Computed values

a parallel bilayer of MoS2 sliding from AbA BcB to AbA CaC stacking, at +4% biaxial strain, sites lettered from the bottom, anions in capitals by r2SCAN+rVV10 (remark: not checked against measurements) => lattice parameter fixed to that of the isolated monolayer at the same strain 3.298 angstrom, change in the vacuum-to-vacuum electric potential difference, top minus bottom 132.2 mV, magnitude of ΔP_2D/2 on switching (out-of-plane dipole per unit area) 0.585 pC/m, interlayer BE 20.63 meV Å⁻², sliding energy barrier 16.93 meV per unit cell, activation energy per unit area for layer sliding 1.797 meV Å⁻²
a 5-layer stack of WS2 in AbA CaC BcB CbC BaB stacking, sites lettered from the bottom, anions in capitals by rev-vdW-DF2 (remark: not checked against measurements) => in-plane lattice constant held at the single-layer value 3.170 angstrom, interlayer adhesion energy per interface 22.62 meV Å⁻², electrostatic potential jump from the vacuum below to the vacuum above 61.1 mV, 2D electric polarization along the upward surface normal 0.541 pC/m